First-principles data

compound  symmetry  method  electronic DOS at the Fermi energy [per eV per atom]
CoRh$_2$  P$\bar{3}$m1  DFT (r2SCAN)  1.06
CrV$_3$S$_6$  P$\bar{1}$  DFT (r2SCAN)  0.27
Cu$_3$Pt$_3$Te$_8$  R$\bar{3}$m  r2SCAN+rVV10  0.53
La$_3$Ir$_2$In$_4$  P$\bar{6}$  DFT (r2SCAN)  0.54
Mg$_2$RhIn$_2$  I4$_1$/amd  DFT (r2SCAN)  0.42
VMo$_2$B$_2$  Cmmm  DFT (r2SCAN)  0.42
Ti6Fe5Pt  Cmmm  DFT (r2SCAN)  0.63
Ti$_2$RhPd  P4/mmm  DFT (r2SCAN)  0.88